Within GGA-PBEsol, Cu_Au in orthorhombic Al3Au2PtZr2Hf [#38] (sublattice concentration 1/8) is found to have a substitution energy E_sub of 0.81 eV.
Within HSE06, a (10-10) slab of hexagonal PdRhAs [#189] (22.3 Å thick film) is found to have a mean density of states in a window of roughly ±0.2 eV centred on EF of 0.201 states/eV per atom.
P substituting for Te (site 3 of 4) in Cd5ZnS2Te4 [P1] (1 in 8) was studied in r2SCAN+rVV10+SOC (remark: doubtful: it includes the strain energy of another functional's geometry), where its substitution energy E_sub equals 1.40 eV.
Within HSE06, neutral V_F (site 1 of 3) in monoclinic FeSnMgF6 [#5] (supercell size: 27 atoms) is found to have a theoretical energy of the lowest unoccupied state relative to the highest occupied state of 1.998 eV, a net spin magnetic moment per cell of 11 Bohr magnetons and a largest single-site spin moment (m_max) of 3.558 Bohr magnetons.
Within GGA-PBEsol, neutral V_B (site 4 of 8) in monoclinic B8PAs6Sb [#8] (32-atom supercell, referenced to the pure elements) is found to have a formation enthalpy of 1.19 eV.
Within PET-OMat-S (machine-learned potential), Li substituting for Zn (next to 1 Rh, 9 Ti and 4 Zn) in Ti3RhZn2 [P4mm] (1 in 8) is found to have a substitution energy E_sub of 1.00 eV.
Neutral V_In in cubic SnIn3 [#221] (supercell size: 32 atoms) was studied in GGA-PBEsol (remark: doubtful), where its mean density of states in a window of roughly ±0.4 eV centred on EF equals 0.523 states/eV per atom.
A (110) slab of tetragonal AlMg2Ca3 [#123] (5.4 Å thick film) was studied in LDA, where its work function equals 3.12 eV.